trigonal Se(10-10) grown on tetragonal Bi₂O₂Se(112) by r2SCAN+rVV10 with HSE06 band edges → valence offset (film less substrate) 0.0174 eV, conduction offset (film less substrate) 0.644 eV
monoclinic Nb₂Se(100) grown on cubic VFeSb(110) by r2SCAN+rVV10 → shortest distance across 2.35 Å, interface dipole -0.0695 eV
fcc Cu(100) grown on trigonal CaSb₂O₆(10-12), fit 2 by r2SCAN+rVV10 (remark: this method failed a lab check: work of separation) → work of separation 1.35 J/m²
tetragonal Nd₂O₂Te(101) grown on orthorhombic CaSO₄(001), fit 3 by r2SCAN+rVV10 → work of separation 0.467 J/m², shortest distance across 2.20 Å, interface dipole -0.833 eV
Bi(0001) in contact with MgO(110) (rock salt type) by r2SCAN+rVV10 with HSE06 band edges → electron barrier 3.57 eV
Si₁₋ₓGeₓ (x = 0.3125)/Si₁₋ₓGeₓ (x = 0.625), pseudomorphic on Si(001) by HSE06 with spin–orbit coupling → electron barrier from the first layer into the second 0.125 eV, hole barrier from the first layer into the second -0.328 eV, computed first layer's gap 0.896 eV, computed second layer's gap 0.693 eV
P63/mmc SrCuAs(10-10) on Fd-3m Si(100) by r2SCAN+rVV10 with HSE06 band edges → valence offset (film less substrate) 0.546 eV, conduction offset (film less substrate) -0.0450 eV
P4/mbm RbAlF4(001) on F-43m SiC(110) by r2SCAN+rVV10 with HSE06 band edges → valence offset (film less substrate) -1.19 eV, conduction offset (film less substrate) 6.25 eV
orthorhombic ScSi(111) grown on trigonal SnSe₂(0001) by r2SCAN+rVV10 (remark: this method failed a lab check: work of separation) → work of separation 1.91 J/m²
rhombohedral Sb(01-15)/tetragonal SrCu₂O₂(101) by r2SCAN+rVV10 with HSE06 band edges (remark: this method failed a lab check: a barrier's change between two metals on one substrate) → electron barrier 1.90 eV, hole barrier 1.19 eV
Al0.0625Ga0.9375As/AlAs on AlAs(001) by HSE06 with spin–orbit coupling → electron barrier from the first layer into the second 0.0822 eV, hole barrier from the first layer into the second 0.564 eV, computed first layer's gap 1.35 eV, computed second layer's gap 1.99 eV
orthorhombic Sb₂S₃(100) grown on cubic Mg₂Si(111) by r2SCAN+rVV10 → work of separation 0.506 J/m², shortest distance across 2.48 Å, interface dipole 0.942 eV
P-62m Yb3Si5(10-10) on P213 FeSi(100) by r2SCAN+rVV10 with HSE06 band edges (remark: this method failed a lab check: a barrier's change between two metals on one substrate) → electron barrier 0.788 eV, hole barrier 0.667 eV
ZnAlSbTe (space group R3m) by DFT (r2SCAN) → energy of formation -0.4 eV per atom
cubic TaC(100) grown on mullite-type Bi₂Al₄O₉(100), fit 2 by r2SCAN+rVV10 → shortest distance across 3.03 Å, interface dipole 0.200 eV
D03 LaMg₃(110) grown on orthorhombic YAlO₃(001) by r2SCAN+rVV10 (remark: this method failed a lab check: work of separation) → work of separation 1.82 J/m²